With HSE06, we obtain for the neutral Si self-interstitial in orthorhombic Ge₂Si₃ [Imma] (supercell of 50 atoms, under germanium-rich conditions) (remark: doubtful: it includes the strain energy of another functional's geometry) a formation energy of 4.75 eV.

Calculations on the neutral N self-interstitial in tetragonal Al₅N₄P [I4̄m2] (vs. pure elements, 50 atoms/cell) with LDA (remark: doubtful: it includes the strain energy of another functional's geometry) yield a formation energy of -0.86 eV.

With MS0, we obtain for a neutral Ag vacancy in FePd9Ag2 [P4/mmm] (24-atom cell, from the pure elements) (remark: doubtful: it includes the strain energy of another functional's geometry) a formation energy of 1.34 eV.

Calculations on the neutral Se vacancy (site 2 of 3) in orthorhombic TaWSe₃Te [Imm2] (vs. pure elements, 24 atoms/cell) with r²SCAN+SOC (remark: doubtful: it includes the strain energy of another functional's geometry) yield a formation energy of 3.34 eV.

With r²SCAN+D3(BJ)-ATM, we obtain for the neutral Nb vacancy (site 7 of 7) in orthorhombic Nb₁₃W₃ [Amm2] (supercell of 32 atoms, under niobium-rich conditions) (remark: doubtful: it includes the strain energy of another functional's geometry) a formation energy of 3.08 eV.

Calculations on neutral O in an interstitial position in rhombohedral calcium subnitride [R3̄m] (supercell of 36 atoms, under nitrogen-rich conditions) with SOGGA (remark: doubtful: it includes the strain energy of another functional's geometry) yield a formation energy of -4.37 eV.

Calculations on a neutral Te antisite on the Mo site (next to 2 S, 3 Se and 1 Te) in monoclinic Mo₄S₂Se₅Te [Pm] (vs. pure elements, 24 atoms/cell) with r²SCAN+D3(BJ)+SOC (remark: doubtful: it includes the strain energy of another functional's geometry) yield a formation energy of 5.57 eV.

With MACE-MPA-0 (machine-learned potential), we obtain for a neutral Sr interstitial in Ba2Sr2Cu [P4/mmm] (30-atom cell, from the pure elements) (remark: doubtful: the cell, or its vacuum, may be too small for this result) a formation energy of 0.06 eV.